Computed values

| Crystal | Symmetry | Case | Functional | Remark | Result |
|---|---|---|---|---|---|
| aluminium nitride (AlN) | P63mc, #186 | ordered alloy with boron at a site fraction x = 1/2 on the aluminum sublattice, wurtzite, charge-neutral AlBN2 supercell, space group P3m1, B occupying entire (0001) planes, uniaxial tension along [0001], other stress components relaxed | GGA-PBEsol | not checked against measurements; earlier instabilities weren't tested | ideal strength in tension (first peak of the true stress vs. strain curve) 55.5 GPa; engineering tensile strain at peak stress 15 %; relative change in ideal tensile strength (ITS) compared with the undoped material 35.2 % |
| Si | Fd-3m | ordered alloy with Pb on 1 of 16 Si sites, neutral Si15Pb cell of symmetry F-43m, in tension along [111], other stresses relaxed | HSE06 on r²SCAN geometries | not checked against measurements; a rough estimate, from a coarse k-mesh; earlier instabilities weren't tested | tensile σ_ideal (estimated at r2SCAN ε_peak) 20.5 GPa |
| Ge | Fd-3m | under a constant hydrostatic pressure of 8 GPa, in tension along [111], other stresses relaxed, stress and strain counted from the hydrostatic state | GGA-PBEsol | not checked against measurements | ideal strength in tension (first peak of the true stress vs. strain curve) 19.0 GPa; engineering tensile strain at peak stress 18.7 % |
| gallium monoarsenide (GaAs) | F-43m, #216 | relaxed [100] tensile loading at a fixed hydrostatic pressure of 4 GPa, with the pressurized crystal as the stress and strain reference | HSE06 on r²SCAN geometries | not checked against measurements | tensile σ_ideal (estimated at r2SCAN ε_peak) 24.6 GPa |